r2SCAN gives GaYSr2S5 (Cmc21) (at 600 K) a force from third-order IFCs as % of that from second-order IFCs at classical thermal displacements of 28, a four-phonon percentage of the total scattering rate of heat-carrying phonons of 15 and a Wigner coherence term as a percentage of total κ_L of 19. r2SCAN+U predicts that Mn3CrP4O16 (Pm) (remark: has imaginary modes; without LO-TO splitting) has a top zone-centre optical mode of 1200 cm⁻¹.